The neutral point defect V$_{Sn}$ in Ba$_5$Sn$_2$Bi (I4/mcm) (32-atom supercell) was studied in r2SCAN, where its D(E) averaged from about 0.4 eV below to about 0.4 eV above E$_F$ equals 0.565 states/eV per atom.
Within LDA, a (11$\bar{2}$0) slab of Co$_2$Cu$_5$ (R$\bar{3}$m) (film thickness 3.7 Å) is found to have a work function of 4.43 eV.
Within PBEsol, a (001) slab of WRh$_2$ (I4$_1$/amd) (film thickness 22.9 Å) is found to have a work function of 5.03 eV.
Within TASK, Ba$_2$Mg$_2$Sb$_2$O (P6$_3$/mmc) is found to have a calculated largest eigenvalue gap in the neighborhood of the Fermi level of 1.861 eV and a calculated highest occupied to lowest unoccupied eigenvalue gap of 1.861 eV.